First-principles data

[ωB97X-D3(BJ)] the gas-phase silylation Ta(CH3)3Cl2 + SiH4 → Ta(SiH3)(CH3)2Cl2 + CH4: Ta-Si bond length in the first product (bond formed by the reaction) = 2.62 Å, Mayer bond order of the new Ta-Si bond in the first product = 1.01, Hirshfeld partial charge on the Ta atom of the first product = 0.57 e, d(H–C) of the new bond in the second product = 1.10 Å, MBO of the newly formed H–C bond in product 2 = 1.00